First-principles data

| formula | system | theory | remark | harmonic frequency ω [cm^-1] | ω_harm (D in place of H) [cm^-1] |
|---|---|---|---|---|---|
| α-cristobalite SiO₂(101) slab bearing 4.9 single silanols (≡Si-OH) per square nanometer of surface | band of the Si-O stretch of O bonded to Al and Si (mixed with the Al-O stretch of O bonded to Al and Si; one mode per cell) at the reacting site after the step Al-O-H* + HfCl4 → Al-O-HfCl3* + HCl (earlier: AlMe3 monomer binds at O-H and loses Me as CH4, then H2O replaces the grafted group's Me with OH, releasing CH4 (twice)), 1.6 nm² cell | r2SCAN+rVV10 | such values missed their lab check in r2SCAN+rVV10; the product may have lower forms | 1131 | 1132 |